Calculated properties

At the an optimally tuned hybrid (PBE-based) level, AlSiTe in R-3m, rhombohedral shows a short-range HFX fraction αSR (tuned) of 21.1 % and a position variance ⟨r²⟩ − ⟨r⟩² of the tuning Wannier function of 2.34 Å².